| Crystal | System | Method | Remark | E_VBM(Γ) − E_vac (top side) [eV] | Energy of the conduction band bottom at Y with the top-side vacuum level set to zero [eV] |
|---|---|---|---|---|---|
| single layer of SnS-type SnSiSSe with Si and S in the upper sublayer and Sn and Se in the lower sublayer | structural relaxation initialized in a polar state | r2SCAN+rVV10 | not checked against measurements; another form is lower than the polar one | -5.680 | -4.754 |